{"formula": "single Ru adatom on the W(110) surface alloy with 25 at.% Zr in the outermost layer", "xc": "r²SCAN+rVV10", "remark": "the added element's arrangement is assumed", "nearest W neighbor distance at the minimum-energy binding site [angstrom]": 2.43, "perpendicular height over the clean surface's highest atom, in the most favorable site [angstrom]": 1.47, "net atomic charge from Bader analysis at the most stable site [e]": -0.81, "adatom local spin magnetic moment, magnitude, by Hirshfeld analysis at the energetically most favourable site [Bohr magnetons]": 0.00}